Computed values

r2SCAN meta-GGA gives C-site vacancy at the core of the Si-core basal 90° partial (Shockley type) in SiC [P63mc] (4H polytype, Burgers vector 1/3⟨1-100⟩, line along ⟨11-20⟩, glide plane (0001), core structure: glide set, with the double-period reconstruction, one defect per 12.3 Å of line) (remark: not checked against measurements) a +2/+1 charge-state transition energy at the dislocation core, referenced to the bulk valence band edge of 0.64 eV, a +1/0 charge-state transition energy at the dislocation core, referenced to the bulk valence band edge of 0.88 eV, a 0/-1 charge-state transition energy at the dislocation core, referenced to the bulk valence band edge of 1.90 eV, a -1/-2 charge-state transition energy at the dislocation core, referenced to the bulk valence band edge of 2.34 eV, an ε(+2/+1) − E_VBM in the bulk of 1.23 eV and an ε(+1/0) − E_VBM in the bulk of 1.44 eV. r2SCAN meta-GGA gives Cr interstitial at the perfect screw dislocation in Si [Fd-3m] (Burgers vector 1/2⟨110⟩, line along ⟨110⟩, core structure: glide set, reconstructed with a double period, one defect per 15.4 Å of line) (remark: not checked against measurements) a +1/0 charge-state transition energy at the dislocation core, referenced to the bulk valence band edge of 0.38 eV and an ε(+1/0) − E_VBM in the bulk of 0.71 eV. HSE06 on r²SCAN geometries predicts that C on As's site at the Ga core of the 30° Shockley partial in GaAs [F-43m] (Burgers vector 1/6⟨112⟩, line along ⟨110⟩, glide plane (111), core structure: glide set, with its core atoms paired along the line, one defect per 16.0 Å of line) (remark: not checked against measurements; includes the potential of a charged line, which depends on the cell) has a +1/-1 charge-state transition energy at the dislocation core, referenced to the bulk valence band edge of 0.76 eV.